DFT results

Calculations on cubic Co7 Ge6 Ti4 in Im-3m (external pressure of 6 GPa) with PBE (remark: doubtful) yield an electronic DOS in a window of about ±0.4 eV centered on the Fermi energy of 0.580 states/eV per atom.

With optB88-vdW, we obtain for monoclinic Hf1 S2 Se2 W1 in Pm an electronic DOS in a window of about ±0.4 eV centered on the Fermi energy of 0.497 states/eV per atom.